Computed values

[rev-vdW-DF2] SiO2(101) (α-cristobalite, 4.9 single silanols/nm²), band of the umbrella of CH3 bonded to C (2 modes per cell) at the reacting site after the step O-H* + Hf(MeCp)2Me(OMe) → O-Hf(MeCp)2Me* + MeOH, cell area 1.6 nm² (remark: not checked against measurements; the product may have lower forms): infrared intensity I⊥ (per cell, field perpendicular to the surface plane) = 0.4 km/mol